Simulation summary

glassy Ti₀.₄₃Al₀.₂₈Hf₀.₁₅Si₀.₁₄O₁.₈₆; r²SCAN (remark: a learned potential made the glass); static dielectric constant: 15.6
glassy Ge₀.₂₃Si₀.₁₈Sb₀.₁₈Se₀.₄₁; r²SCAN (remark: a learned potential made the glass); static dielectric constant: 14.8
glassy In₀.₅Ga₀.₃₁W₀.₁₉O₁.₇₈₅; r²SCAN with HSE06's shift (remark: a learned potential made the glass); theoretical Tauc gap: 3.49 eV; index of refraction at 633 nm: 2.012
glassy H40C30Si30 (1.996 g/cc); r²SCAN (remark: a learned potential made the glass); static dielectric constant: 6.69
glassy HfLaOxNy (Hf:La = 79:21, O:N = 93:7); r²SCAN with HSE06's shift (remark: a learned potential made the glass); theoretical Tauc gap: 4.35 eV; index of refraction at 633 nm: 2.118
glassy Ge₀.₂₄As₀.₃₅Se₀.₄₁; r²SCAN (remark: a learned potential made the glass); static dielectric constant: 13.0
amorphous B64Si31Al5 oxide; r²SCAN with HSE06's shift (remark: a learned potential made the glass); theoretical Tauc gap: 7.93 eV; index of refraction at 633 nm: 1.466
amorphous Ge5Te55Se40; r²SCAN+rVV10 (remark: a learned potential made the glass); gravimetric density: 5.211 g/cc; elastic modulus: 17.7 GPa; average coordination number: 2.27; bond length averaged over all bonds: 2.635 Å; formation energy E_f: 0.0598 eV/atom
glassy Ge₀.₁₁₅As₀.₂₄Sb₀.₂₃Te₀.₁₁₂Se₀.₃₀₃; a learned potential; specific mass: 5.100 g/cc; total atomic number density: 33.18 atoms/nm³; average coordination number: 2.855
amorphous Si48Al37Zr15 oxynitride with 33% N; r²SCAN with HSE06's shift (remark: a learned potential made the glass); theoretical Tauc gap: 4.17 eV; index of refraction at 633 nm: 1.839
glassy Sn₀.₃₁In₀.₃Ga₀.₂₂W₀.₁₇O₁.₉₁; r²SCAN+rVV10 (remark: a learned potential made the glass); gravimetric density: 6.419 g/cc; elastic modulus: 97.3 GPa; average cation coordination number: 5.39; bond length averaged over all bonds: 2.024 Å; formation energy E_f: -1.91 eV/atom
glassy Ga₀.₁₉As₀.₁S₀.₇₁; r²SCAN+rVV10 (remark: a learned potential made the glass); gravimetric density: 2.879 g/cc; elastic modulus: 20.8 GPa; average coordination number: 2.61; bond length averaged over all bonds: 2.243 Å; formation energy E_f: -0.276 eV/atom
amorphous Si53Li35Ti12 oxide; r²SCAN (remark: a learned potential made the glass); static dielectric constant: 7.62
glassy silicon-nitrogen (50 at.% Si and 50 at.% N, density 2.971 g/cm³); r²SCAN with HSE06's shift (remark: a learned potential made the glass; this method failed a lab check: refractive index); index of refraction at 633 nm: 2.414
glassy Sn₀.₀₅Ge₀.₂₈Se₀.₆₇; r²SCAN+rVV10 (remark: a learned potential made the glass); gravimetric density: 4.202 g/cc; elastic modulus: 14.2 GPa; average coordination number: 2.66; bond length averaged over all bonds: 2.409 Å; formation energy E_f: -0.214 eV/atom
glassy AlSrSiOxNy (Al:Sr:Si = 72:17:11, O:N = 95:5); r²SCAN (remark: a learned potential made the glass); static dielectric constant: 8.38
amorphous Ge29Ga14Se57; r²SCAN with HSE06's shift (remark: a learned potential made the glass; this method failed a lab check: Tauc gap, between like materials); theoretical Tauc gap: 1.39 eV
glassy Zn₀.₄₆In₀.₂Ga₀.₁₇Si₀.₁₇O₁.₃₅₅; r²SCAN+rVV10 (remark: a learned potential made the glass); gravimetric density: 5.122 g/cc; elastic modulus: 87.6 GPa; average cation coordination number: 4.44; bond length averaged over all bonds: 1.954 Å; formation energy E_f: -1.99 eV/atom
glassy Ge₀.₁₂Sb₀.₁₉Te₀.₂₈Se₀.₄₁; r²SCAN (remark: a learned potential made the glass); static dielectric constant: 20.4
glassy Zn₀.₈Si₀.₂O₁.₂; r²SCAN (remark: a learned potential made the glass); static dielectric constant: 11.1
glassy Sn₀.₆₂In₀.₂₆Zn₀.₁₂O₁.₇₅; r²SCAN (remark: a learned potential made the glass); static dielectric constant: 14.4
glassy Bi₀.₅₈Zr₀.₃₆Nb₀.₀₆O₁.₇₄; r²SCAN with HSE06's shift (remark: a learned potential made the glass); theoretical Tauc gap: 3.39 eV; index of refraction at 633 nm: 2.351
glassy Ta₀.₂₃Nb₀.₀₅Te₀.₇₂O₂.₁₄; r²SCAN (remark: a learned potential made the glass); static dielectric constant: 24.2
glassy Al₀.₃₄Zr₀.₂₄Ti₀.₂₂Si₀.₂O₁.₈₃; r²SCAN (remark: a learned potential made the glass); static dielectric constant: 12.5